{"formula": "BaAgSn intermetallic", "sg": "P4/nmm", "xc": "r²SCAN+SOC", "density of states within about 0.2 eV of the Fermi energy [states/eV per atom]": 0.612}
{"formula": "Ti2CoIn", "sg": "C2/m", "case": "(100) surface, 18.5 Å film", "xc": "PBEsol", "density of states within about 0.2 eV of the Fermi energy [states/eV per atom]": 0.896}
{"formula": "InSb2Te4", "sg": "R-3m", "xc": "LDA", "density of states within about 0.2 eV of the Fermi energy [states/eV per atom]": 0.421}
{"formula": "scandium palladium silicide (Sc2PdSi2)", "sg": "P4/mbm", "case": "(100) face, 12.6 Å film", "xc": "r²SCAN+D3(BJ)", "density of states within about 0.2 eV of the Fermi energy [states/eV per atom]": 0.587}